{"compound": "anatase TiO2 with 1 Ca for Ti and 1 O vacancy in 8 formula units", "system": "lowest arrangement found, stress-free, space group Cm", "method": "HSE06 on r²SCAN+rVV10 geometries", "remark": "not checked against measurements; the anatase cell is probably only metastable", "calculated energy band gap [eV]": 3.93}
{"compound": "anatase cell of 8 TiO₂ units in which aluminum replaces 4 of the titanium atoms and 2 oxygen atoms are missing", "system": "stress-free P1 structure, lowest-energy arrangement identified", "method": "DD-PBE0 on r²SCAN+rVV10 geometries", "remark": "not checked against measurements; the anatase cell is probably only metastable; the anatase cell is partly reconstructed", "calculated energy band gap [eV]": 5.52}
{"compound": "tetragonal (P42/nmc) Hf0.5Zr0.5O2 with B on 6.25% of the cation sites and compensating vacancies on 1.56% of the O sites", "system": "stress-free, one quasi-random Hf15Zr15B2O63 cell", "method": "DFT-HSE06", "remark": "not checked against measurements; the tetragonal cell is distorted, and is tetragonal only on average", "calculated energy band gap (counting any defect levels) [eV]": 5.59}
{"compound": "cell of 8 TiO₂ units in the α-PbO₂ structure with 2 Ti exchanged for P and 2 O for N", "system": "stress-free P21 structure, lowest-energy arrangement identified", "method": "HSE06 on r²SCAN+rVV10 geometries", "remark": "not checked against measurements; the α-PbO2-type cell is probably only metastable; the α-PbO2-type cell's phonons weren't tested", "calculated energy band gap [eV]": 3.41}